r2SCAN+U run on Ga2VO4 (P4122, tetragonal) finished: density = 5.79 g/cm^3, E_hull (compound itself excluded from the hull) = 35 meV/atom
r2SCAN run on Pr6ZnN4 (Cmcm, orthorhombic) finished: density = 7.00 g/cm^3, E_hull (compound itself excluded from the hull) = 31 meV/atom, DOS at the Fermi level = 0.42 per eV per atom
r2SCAN+rVV10 run on La2Zr2O7 (lanthanum zirconium oxide) (Fd-3m, cubic) finished: density = 6.06 g/cm^3, E_hull (compound itself excluded from the hull) = -58 meV/atom, cohesive energy per atom = 7.50 eV per atom; vs experiment: density 6.05 g/cm³ (pyrochlore, ceramic, theoretical X-ray density, XRD lattice constant)
r2SCAN run on Zr30N36Cl (Cm, monoclinic), no spin finished: density = 6.28 g/cm^3, cohesive energy per atom = 6.92 eV per atom, DOS at the Fermi level = 0.201 per eV per atom
r2SCAN+rVV10 run on chalcopyrite zinc tin diphosphide finished: density = 4.57 g/cm^3, E_hull (compound itself excluded from the hull) = -32 meV/atom, cohesive energy per atom = 3.33 eV per atom; vs experiment: density 4.52 g/cm³ (chalcopyrite, 298 K, X-ray)
r2SCAN+rVV10 run on SrRhSn4 (I4/mcm) finished: density = 7.00 g/cm^3, E_hull (compound itself excluded from the hull) = 71 meV/atom, cohesive energy per atom = 4.07 eV per atom, DOS at the Fermi level = 0.44 per eV per atom
r2SCAN run on Mg5NbRh6 (P-3m1, trigonal) finished: density = 7.69 g/cm^3, E_hull (compound itself excluded from the hull) = 18 meV/atom, cohesive energy per atom = 4.54 eV per atom, DOS at the Fermi level = 0.43 per eV per atom
r2SCAN run on CoIr5 (Cmmm, orthorhombic) finished: density = 20.51 g/cm^3, E_hull (compound itself excluded from the hull) = 15 meV/atom, cohesive energy per atom = 6.71 eV per atom, DOS at the Fermi level = 0.80 per eV per atom